Simulation summary

Formula  Symmetry  Functional  Result
Hf2C  R-3m  DFT (r2SCAN)  Hf 5d PDOS at E$_{F}$ (states/eV/Hf atom) 0.83; C 2p PDOS at E$_{F}$ (states/eV/C atom) 0.087
IrO(PO$_{4}$)  C2/c  DFT (r2SCAN)  Ir 5d PDOS at E$_{F}$ (states/eV/Ir atom) 0.83; P 3p PDOS at E$_{F}$ (states/eV/P atom) 0.011; O 2p PDOS at E$_{F}$ (states/eV/O atom) 0.16
YIrGaAl$_{4}$  P4/mmm  DFT (r2SCAN)  Y 4d PDOS at E$_{F}$ (states/eV/Y atom) 0.37; Ir 5d PDOS at E$_{F}$ (states/eV/Ir atom) 0.21; Ga 4s PDOS at E$_{F}$ (states/eV/Ga atom) 0.008; Ga 4p PDOS at E$_{F}$ (states/eV/Ga atom) 0.18; Al 3p PDOS at E$_{F}$ (states/eV/Al atom) 0.15
La$_{3}$ZnAl$_{2}$  P-3m1  DFT (r2SCAN)  La 5d PDOS at E$_{F}$ (states/eV/La atom) 1.00; La 4f PDOS at E$_{F}$ (states/eV/La atom) 0.11; Zn 3d PDOS at E$_{F}$ (states/eV/Zn atom) 0.013; Al 3p PDOS at E$_{F}$ (states/eV/Al atom) 0.49
La$_{3}$Ru$_{2}$Ga$_{7}$  Cmmm  DFT (r2SCAN)  La 5d PDOS at E$_{F}$ (states/eV/La atom) 0.86; La 4f PDOS at E$_{F}$ (states/eV/La atom) 0.090; Ru 4d PDOS at E$_{F}$ (states/eV/Ru atom) 0.73; Ga 4s PDOS at E$_{F}$ (states/eV/Ga atom) 0.013; Ga 4p PDOS at E$_{F}$ (states/eV/Ga atom) 0.21
YNiSn$_{4}$  Cmmm  DFT (r2SCAN)  Y 4d PDOS at E$_{F}$ (states/eV/Y atom) 0.45; Ni 3d PDOS at E$_{F}$ (states/eV/Ni atom) 0.40; Sn 5s PDOS at E$_{F}$ (states/eV/Sn atom) 0.048; Sn 5p PDOS at E$_{F}$ (states/eV/Sn atom) 0.27
breithauptite (NiSb)  P6$_{3}$/mmc  DFT (r2SCAN)  Ni 3d PDOS at E$_{F}$ (states/eV/Ni atom) 0.43; Sb 5s PDOS at E$_{F}$ (states/eV/Sb atom) 0.071; Sb 5p PDOS at E$_{F}$ (states/eV/Sb atom) 0.31
Y$_{2}$AuZn$_{3}$Al$_{4}$  P-4m2  DFT (r2SCAN)  Y 4d PDOS at E$_{F}$ (states/eV/Y atom) 0.67; Au 5d PDOS at E$_{F}$ (states/eV/Au atom) 0.085; Zn 3d PDOS at E$_{F}$ (states/eV/Zn atom) 0.013; Al 3p PDOS at E$_{F}$ (states/eV/Al atom) 0.27
Mg$_{3}$Pd$_{2}$Al  Fd-3m  DFT (r2SCAN)  Pd 4d PDOS at E$_{F}$ (states/eV/Pd atom) 0.19; Al 3p PDOS at E$_{F}$ (states/eV/Al atom) 0.66
LaYAl$_{2}$  Fm-3m  DFT (r2SCAN)  La 5d PDOS at E$_{F}$ (states/eV/La atom) 0.35; La 4f PDOS at E$_{F}$ (states/eV/La atom) 0.080; Y 4d PDOS at E$_{F}$ (states/eV/Y atom) 0.42; Al 3p PDOS at E$_{F}$ (states/eV/Al atom) 0.16
La8Sb3PTe4  R-3m  r2SCAN+rVV10  Te 5p PDOS at E$_{F}$ (states/eV/Te atom) 0.068
Y5PtBi2  Pnma  r2SCAN+rVV10  Y 4d PDOS at E$_{F}$ (states/eV/Y atom) 0.60; Pt 5d PDOS at E$_{F}$ (states/eV/Pt atom) 0.088; Bi 6s PDOS at E$_{F}$ (states/eV/Bi atom) 0.008; Bi 6p PDOS at E$_{F}$ (states/eV/Bi atom) 0.075
Ca$_{2}$NiIrN$_{2}$  P4$_{2}$/mnm  DFT (r2SCAN)  Ca 3d PDOS at E$_{F}$ (states/eV/Ca atom) 0.19; Ni 3d PDOS at E$_{F}$ (states/eV/Ni atom) 0.32; Ir 5d PDOS at E$_{F}$ (states/eV/Ir atom) 0.82; N 2p PDOS at E$_{F}$ (states/eV/N atom) 0.29
Ti$_{2}$Ru$_{5}$AlB$_{2}$  P4/mbm  DFT (r2SCAN)  Ti 3d PDOS at E$_{F}$ (states/eV/Ti atom) 0.49; Ru 4d PDOS at E$_{F}$ (states/eV/Ru atom) 0.71; Al 3p PDOS at E$_{F}$ (states/eV/Al atom) 0.15; B 2p PDOS at E$_{F}$ (states/eV/B atom) 0.089
Hf$_{3}$Co$_{8}$Ga  R3m  DFT (r2SCAN)  Hf 5d PDOS at E$_{F}$ (states/eV/Hf atom) 0.41; Co 3d PDOS at E$_{F}$ (states/eV/Co atom) 0.99; Ga 4s PDOS at E$_{F}$ (states/eV/Ga atom) 0.046; Ga 4p PDOS at E$_{F}$ (states/eV/Ga atom) 0.30
Y4IrCu3  Pmm2  DFT (r2SCAN)  Y 4d PDOS at E$_{F}$ (states/eV/Y atom) 0.87; Ir 5d PDOS at E$_{F}$ (states/eV/Ir atom) 0.22; Cu 3d PDOS at E$_{F}$ (states/eV/Cu atom) 0.072